First-principles data

When P substituting for N in Sr4In2N (space group I41/amd) (1 in 4) is calculated with HSEsol, the density of electronic states g(E) within roughly 0.4 eV on either side of the Fermi level is 0.387 states/eV per atom.
When a (001)-oriented surface of intermetallic Au₈Cu (space group I4/mmm) (5.9 Å thin film) is calculated with EAM (force field), the surface formation energy is 1.27 J m⁻².
We ran r²SCAN on lutetium at the tin position in alpha-PbO2-type tin dioxide (space group Pbcn) (1/8 substitution) and found that its total spin magnetic moment of the cell is 1 μ_B and its maximum site-projected spin moment is 0.177 μ_B.
We ran HSE06 on bromine at the phosphorus position in gallium phosphide (GaP) (1/16 substitution) (remark: doubtful: it includes the strain energy of another functional's geometry) and found that its ΔE_sub is 3.11 eV.
When iodine at the tellurium position (4-fold site) in Hf₃PTe₃ (space group P2₁/m) (1/12 substitution) is calculated with HSE12s, the density of electronic states g(E) within roughly 0.4 eV on either side of the Fermi level is 0.297 states/eV per atom.
We ran PBEsol on Ga substituting for Hg in Cu2HgGeS3Se (space group Cm) (1 in 4) (remark: doubtful) and found that its total spin magnetic moment of the cell is 0.136 μ_B and its maximum site-projected spin moment is 0.017 μ_B.
We ran r2SCAN+rVV10 on a neutral Cu vacancy in Sr2Cu3Al6 (space group P31m) (33-atom cell, from the pure elements) and found that its E_form is 0.94 eV.
We ran PBEsol on ordered Ta₀.₇₅Nb₀.₂₅Pt₂ (space group Immm) and found that its mean atomic volume is 15.9 Å³/atom.
We ran HSE06 on a neutral missing oxygen atom (site 2 of 2) in perovskite scandium chromite (40 atoms per supercell) (remark: not the ground state) and found that its theoretical largest gap near EF is 1.384 eV, its theoretical occupied-unoccupied gap is 1.384 eV, its total spin magnetic moment of the cell is 24 μ_B and its maximum site-projected spin moment is 2.637 μ_B.
We ran LDA on a (001)-oriented surface of Ti₂ZnO (titanium zinc oxide) (space group Cmcm) (6.2 Å thin film) and found that its density of electronic states g(E) within roughly 0.2 eV on either side of the Fermi level is 0.855 states/eV per atom.
We ran HSE06 on In6Te2SeS12 (space group I4/m) and found that its mean atomic volume is 26.5 Å³/atom.
When Mg substituting for Bi (site 1 of 2) in Ge2Bi2Te5 (space group R3m) (12.5% Mg) is calculated with HSE06, the theoretical largest gap near EF is 0.606 eV and the theoretical occupied-unoccupied gap is 0.000 eV.
We ran N12 on Li₂UBr₆ (lithium uranium bromide) (space group C2/m) and found that its net spin moment is 0.22 μB per atom.
When a (11-20)-oriented surface of rhombohedral barium bismuthate (space group R-3) (12.4 Å thin film) is calculated with r2SCAN+rVV10, the surface formation energy is 0.81 J m⁻².
We ran r²SCAN on Mo substituting for Fe in ScFeAl5 (space group P4/mmm) (1 in 4) and found that its lattice parameter along the a axis is 4.172 Å, its length of lattice vector c is 6.645 Å, its average of the 8 shortest interatomic distances from the doping site is 2.534 Å and its volume change per atom is 2.918 %.
We ran PET-MAD-S 1.6 (machine-learned potential) on tin at the tungsten position (11-fold site) in intermetallic WAl₄ (space group Cm) (1/6 substitution) and found that its ΔE_sub is 2.13 eV.
We ran optB88-vdW on La₅CS₄ (space group I4/m) (remark: doubtful: it includes the strain energy of another functional's geometry) and found that its formation energy from the elements is -1.95 eV/atom.
We ran r2SCAN+SOC on Zr substituting for Pt in L12 TiPt3 (space group Pm-3m) (1 in 24) (remark: doubtful) and found that its density of electronic states g(E) within roughly 0.4 eV on either side of the Fermi level is 0.584 states/eV per atom.
We ran PBEsol on a (001)-oriented surface of ordered Sr₀.₈Ca₀.₂O (space group I4/m) (5.1 Å thin film) and found that its surface formation energy is 0.54 J m⁻².
We ran r²SCAN on intermetallic FeCo₃Al₂ (space group P4/mmm) and found that its density of electronic states g(E) within roughly 0.4 eV on either side of the Fermi level is 0.273 states/eV per atom, its spin polarization near EF is 20.37 % and its maximum site-projected spin moment is 2.962 μ_B.
We ran PBEsol on a neutral native vanadium interstitial in CsMnVCl₆ (cesium manganese vanadium chloride) (space group P312) (27 atoms per supercell) and found that its density of electronic states g(E) within roughly 0.4 eV on either side of the Fermi level is 0.453 states/eV per atom, its spin polarization near EF is 98.71 %, its total spin magnetic moment of the cell is 26 μ_B and its maximum site-projected spin moment is 4.396 μ_B.
We ran r2SCAN+SOC on intermetallic Ta₄Ti₂SnPb (space group C2) and found that its density of electronic states g(E) within roughly 0.4 eV on either side of the Fermi level is 1.056 states/eV per atom.
Experiment gives NbC (Fm-3m) a = 4.461 Å (γ, fcc (rock-salt)). We ran r²SCAN on rock-salt NbC (space group Fm-3m) and found that its lattice parameter along the a axis is 4.481 Å.
When titanium at the indium position (next to 3 As and 1 P) in In₄Ga₂PAs₅ (space group C2) (1/12 substitution) is calculated with HSE06 (remark: doubtful), the theoretical largest gap near EF is 0.950 eV.
We ran PBEsol on intermetallic Zr₂AuAg (space group P4/mmm) and found that its density of electronic states g(E) within roughly 0.4 eV on either side of the Fermi level is 0.995 states/eV per atom.
When a (100)-oriented surface of Pd₂NiF₈ (palladium nickel fluoride) (space group C2/m) (8.9 Å thin film) is calculated with SOGGA (remark: not the ground state; doubtful), the spin polarization near EF is -3.75 %.
We ran vdW-DF3-opt1 on a (110)-oriented surface of intermetallic MgHf₂In₃ (space group P4/mmm) (8.8 Å thin film) (remark: doubtful: it includes the strain energy of another functional's geometry) and found that its surface formation energy is 1.22 J m⁻².
When a (100)-oriented surface of Na₃AuO₂ (sodium gold oxide) (space group P4₂/mnm) (9.7 Å thin film) is calculated with HSE06, the surface formation energy is 0.54 J m⁻².
We ran HSE06 on cadmium at the silver position (site 3 of 3) in intermetallic CaAg₆Al₆ (space group C2/m) (1/12 substitution) and found that its ΔE_sub is 0.50 eV.
When a (101)-oriented surface of intermetallic Mg₅Sc₄ (space group I4/mmm) (8.4 Å thin film) is calculated with r²SCAN, the density of electronic states g(E) within roughly 0.2 eV on either side of the Fermi level is 1.436 states/eV per atom.
When antimony at the aluminum position in purple plague (AuAl₂) (space group Fm-3m) (1/16 substitution) is calculated with SCAN (remark: doubtful: it includes the strain energy of another functional's geometry), the ΔE_sub is 1.47 eV.
We ran BEEF-vdW on a (110) thin film of K₂NaZnF₆ (potassium sodium zinc fluoride) (approximately 9 Å thick, with Cl on the outermost F sites) and found that its work function φ is 6.32 eV.